Calculated properties

| Formula | Symmetry | Theory | Cell volume per atom [Å³/atom] |
|---|---|---|---|
| MnZn2Al6 | P-62c | DFT (PBEsol) | 14.5 |